Calculated properties

1. monoclinic Y3CoPt (P21/c): r2SCAN formation energy from the elements -0.53 eV per atom
2. orthorhombic Ba3Bi2O (Pbam): HSE06 calculated band gap 0.62 eV